Computed values

r2SCAN+U+rVV10 gives NaCu<sub>2</sub>HgCl<sub>6</sub> (space group C2/c) a modulus of the Cu atomic spin moment with SO coupling of 0.32 μB and a total spin magnetic moment with spin-orbit coupling of 0.99 μB per formula unit.

r2SCAN+rVV10 predicts that NaAg<sub>2</sub>TeCl<sub>8</sub> (space group P2/m) has a modulus of the Ag atomic spin moment with SO coupling of 0.21 μB and a total spin magnetic moment with spin-orbit coupling of 1.00 μB per formula unit.

r2SCAN+rVV10 gives cesium scandium uranium selenide (Cs3Sc2USe6) (space group C2/m) a modulus of the U atomic spin moment with SO coupling of 2.44 μB.

r2SCAN gives CsNp2F8 (space group C2/m) a modulus of the Np atomic spin moment with SO coupling of 2.94 μB and a total spin magnetic moment with spin-orbit coupling of 6.74 μB per formula unit.

r2SCAN+rVV10 predicts that NbVTe<sub>4</sub> (space group P2/m) has a modulus of the V atomic spin moment with SO coupling of 1.78 μB.

r2SCAN predicts that CsKPuF<sub>6</sub> (space group P-31c) has a modulus of the Pu atomic spin moment with SO coupling of 3.36 μB and a total spin magnetic moment with spin-orbit coupling of 3.86 μB per formula unit.

r2SCAN+U+rVV10 gives TlAg<sub>2</sub>CrCl<sub>8</sub> (space group P2/m) a modulus of the Cr atomic spin moment with SO coupling of 2.75 μB.

r2SCAN predicts that Ta<sub>3</sub>W<sub>2</sub>Cr (space group Cmmm) has a modulus of the Cr atomic spin moment with SO coupling of 1.50 μB.

r2SCAN+U predicts that Tl<sub>3</sub>V<sub>2</sub>F<sub>7</sub> (space group I4/mmm) has a modulus of the V atomic spin moment with SO coupling of 2.25 μB.

r2SCAN+U predicts that Ra<sub>2</sub>CuGe<sub>2</sub>O<sub>7</sub> (space group P-42<sub>1</sub>m) has a modulus of the Cu atomic spin moment with SO coupling of 0.72 μB.

r2SCAN+U+rVV10 predicts that Cs<sub>2</sub>WCl<sub>2</sub>F<sub>4</sub> (space group C2/m) has a modulus of the W atomic spin moment with SO coupling of 0.87 μB.

r2SCAN+U predicts that monoclinic double perovskite Sr<sub>2</sub>MnTeO<sub>6</sub> has a modulus of the Mn atomic spin moment with SO coupling of 4.19 μB.

r2SCAN+U gives AcCoF<sub>6</sub> (space group C2/m) a modulus of the Co atomic spin moment with SO coupling of 3.12 μB.

r2SCAN predicts that ZrTi<sub>2</sub>Bi (space group Cmcm) has a modulus of the Ti atomic spin moment with SO coupling of 0.68 μB.

r2SCAN+U gives CuCd<sub>2</sub>NpO<sub>6</sub> (space group C2/m) a modulus of the Cu atomic spin moment with SO coupling of 0.67 μB and a modulus of the Np atomic spin moment with SO coupling of 0.94 μB.

r2SCAN+U+rVV10 predicts that cesium thallium tungsten bromide (CsTl2WBr8) (space group P2/m) has a modulus of the W atomic spin moment with SO coupling of 1.30 μB.

r2SCAN gives Ba3Rh2HfO9 (space group P-3m1) a modulus of the Rh atomic spin moment with SO coupling of 0.48 μB and a total spin magnetic moment with spin-orbit coupling of 1.97 μB per formula unit.

r2SCAN predicts that Y<sub>5</sub>Re<sub>2</sub>O<sub>12</sub> (space group C2/m) has a modulus of the Re atomic spin moment with SO coupling of 0.22 μB and a total spin magnetic moment with spin-orbit coupling of 0.96 μB per formula unit.

r2SCAN predicts that Y<sub>6</sub>Fe<sub>2</sub>Bi (space group Immm) has a modulus of the Y atomic spin moment with SO coupling of 0.19 μB and a total spin magnetic moment with spin-orbit coupling of 1.90 μB per formula unit.

r2SCAN+U+rVV10 predicts that RbTl2MnCl5 (space group I4/mcm) has a modulus of the Mn atomic spin moment with SO coupling of 4.31 μB.

r2SCAN+U predicts that Fr<sub>2</sub>NaUCl<sub>6</sub> (space group Fm-3m) has a modulus of the U atomic spin moment with SO coupling of 2.60 μB and a total spin magnetic moment with spin-orbit coupling of 2.90 μB per formula unit.

r2SCAN gives VGaSn (space group Pnma) a modulus of the V atomic spin moment with SO coupling of 1.64 μB.

r2SCAN gives Sr<sub>2</sub>NpO<sub>5</sub> (space group C2/c) a modulus of the Np atomic spin moment with SO coupling of 0.88 μB.

r2SCAN+U gives CaCdUF<sub>8</sub> (space group I-4m2) a modulus of the U atomic spin moment with SO coupling of 1.62 μB and a total spin magnetic moment with spin-orbit coupling of 1.90 μB per formula unit.

r2SCAN gives RaHgF5 (space group Immm) a modulus of the Hg atomic spin moment with SO coupling of 0.31 μB and a modulus of the F atomic spin moment with SO coupling of 0.12 μB.

r2SCAN+U gives Bi<sub>3</sub>MnO<sub>7</sub> (space group Pm) a modulus of the Mn atomic spin moment with SO coupling of 2.66 μB.

r2SCAN gives FePd6Au5 (space group Cmmm) a modulus of the Fe atomic spin moment with SO coupling of 3.64 μB, a modulus of the Pd atomic spin moment with SO coupling of 0.17 μB and a total spin magnetic moment with spin-orbit coupling of 4.66 μB per formula unit.

r2SCAN+U predicts that CsYbCoO<sub>3</sub> (space group Cmcm) has a modulus of the Yb atomic spin moment with SO coupling of 0.81 μB and a modulus of the Co atomic spin moment with SO coupling of 2.39 μB.

r2SCAN+rVV10 gives Na<sub>2</sub>UHf<sub>2</sub>Se<sub>6</sub> (space group C2/m) a modulus of the U atomic spin moment with SO coupling of 2.31 μB, a modulus of the Hf atomic spin moment with SO coupling of 0.18 μB and a total spin magnetic moment with spin-orbit coupling of 3.41 μB per formula unit.

r2SCAN+rVV10 gives KNpGeBr<sub>6</sub> (space group P-31c) a modulus of the Np atomic spin moment with SO coupling of 3.62 μB and a total spin magnetic moment with spin-orbit coupling of 3.88 μB per formula unit.

r2SCAN+rVV10 predicts that rubidium plutonium iodide (RbPuI4) (space group C2/m) has a modulus of the Pu atomic spin moment with SO coupling of 4.75 μB and a total spin magnetic moment with spin-orbit coupling of 4.86 μB per formula unit.

r2SCAN+U+rVV10 gives TlCaMoCl<sub>6</sub> (space group P-31c) a modulus of the Mo atomic spin moment with SO coupling of 2.16 μB.